{"compound": "monoclinic hafnium oxide", "space_group": "P21/c", "system": "F interstitial (F_i), spin-polarized, total moment 2 μB at charge state +1 and 1 μB at charge state 0, not the lowest-energy structure but a metastable one at charge state 0", "method": "DFT-HSE06", "remark": "the same atoms are lower as another defect; from an extrapolated curve; such values missed their lab check", "relaxation energy (charge +1, from the geometry of charge 0) [eV]": 1.35, "Huang Rhys factor (charge +1, from the geometry of charge 0)": 43}
{"compound": "β-silicon nitride", "system": "substitutional Mn on the Si site (Mn_Si), spin magnetic moments of 4 and 5 μB in charge states -1 and -2, respectively", "method": "DD-r²SCAN", "remark": "such values missed their lab check", "relaxation energy (charge -1, from the geometry of charge -2) [eV]": 0.84, "Huang Rhys factor (charge -1, from the geometry of charge -2)": 10, "effective phonon energy (charge -1, along the -1/-2 configuration coordinate) [meV]": 74, "relaxation energy (charge -2, from the geometry of charge -1) [eV]": 0.87, "Huang Rhys factor (charge -2, from the geometry of charge -1)": 11, "effective phonon energy (charge -2, along the -1/-2 configuration coordinate) [meV]": 69}
{"compound": "4H-silicon carbide", "system": "Ga–vacancy complex (Ga_Si–V_C), on the hexagonal site of Si and the quasi-cubic site of C, magnetic moment 1 μB at charge 0 and 0 μB at charge -1, metastable configuration at charge 0", "method": "DD-r²SCAN", "remark": "a lower electronic state was found; such values missed their lab check", "relaxation energy (charge 0, from the geometry of charge -1) [eV]": 0.67, "Huang Rhys factor (charge 0, from the geometry of charge -1)": 20, "effective phonon energy (charge 0, along the 0/-1 configuration coordinate) [meV]": 30, "relaxation energy (charge -1, from the geometry of charge 0) [eV]": 0.61, "Huang Rhys factor (charge -1, from the geometry of charge 0)": 16, "effective phonon energy (charge -1, along the 0/-1 configuration coordinate) [meV]": 35}
{"compound": "silicon-I", "system": "substitutional Cu atom (Cu_Si), spin magnetic moments of 0 and 1 μB in charge states -1 and -2, respectively", "method": "DD-r²SCAN", "remark": "the spin is unsure; such values missed their lab check", "relaxation energy (charge -1, from the geometry of charge -2) [eV]": 0.10, "Huang Rhys factor (charge -1, from the geometry of charge -2)": 4.5, "effective phonon energy (charge -1, along the -1/-2 configuration coordinate) [meV]": 22, "relaxation energy (charge -2, from the geometry of charge -1) [eV]": 0.10, "Huang Rhys factor (charge -2, from the geometry of charge -1)": 4.6, "effective phonon energy (charge -2, along the -1/-2 configuration coordinate) [meV]": 22}
{"compound": "low quartz (silica)", "system": "substitutional Br on the O site (Br_O), spin magnetic moments of 0 and 1 μB in charge states +1 and 0, respectively", "method": "DD-r²SCAN", "remark": "from an extrapolated curve; such values missed their lab check", "relaxation energy (charge 0, from the geometry of charge +1) [eV]": 4.36}